Simulation summary

With HSE06, we obtain for C7H3Cl2N in C2/m, no. 12 a calculated band gap of 4.12 eV.